crystal, symmetry, system, method, E_vac − E_CBM [eV]
(010)-oriented SnZnO2 surface, No. 6, 5.1 Å thick layer, DFT (PBEsol), 3.66